First-principles data

| Crystal | Case | Functional | Remark | Result |
|---|---|---|---|---|
| bare RuAl(110) | surface Ru atom (bonded to 6 Al and 4 Ru, and to S of the adsorbate; 0.1 Å above the adsorbate-free surface's top heavy atom; one of 2 alike) beside reacted COS (split into CO (on Ru) and S (on Al and Ru)), coverage 1.00 per nm² | r²SCAN ΔSCF on r²SCAN+rVV10 geometries | its lab check passed, but had no case like this; its calibration, in a metal, may not carry over; other products may be lower | Ru 3d5/2 BE (vs. E$_F$, one-point calibration to experiment) 278.99 eV |
| O(2×2)/Ru(0001) surface with hcp-site O at 1/4 ML coverage | surface Ru atom (bonded to O and 9 Ru, and to C of the adsorbate; 1.1 Å below the adsorbate-free surface's top heavy atom) beside the adsorbed product of the step RuCp2 → C10H9Ru* + H* (RuCp2 dissociates at a C-H bond of a ring), θ = 0.99 nm⁻² | r²SCAN ΔSCF on r²SCAN+rVV10 geometries | its lab check passed, but had no case like this; the product may have lower forms | Ru 3d5/2 BE (vs. E$_F$, one-point calibration to experiment) 280.16 eV; Ru 3d5/2 CLS relative to the substrate component 0.17 eV; initial-state term of ΔE$_B$(Ru 3d5/2) relative to the substrate line 0.22 eV; core-hole screening contribution to the Ru 3d5/2 BE shift relative to the substrate signal -0.05 eV |